Calculated properties

Crystal, Symmetry, Method, Result
zinc platinocyanide (ZnPt(CN)4), No. 132, r2SCAN, energy of formation 0.09 eV per atom
Ge1 Mn2 Ni3, No. 139, PBE, density 8.23 g/cm³; energy above competing phases 38 meV/atom; cohesive energy 4.47 eV/atom; states at Fermi level 0.76 per eV per atom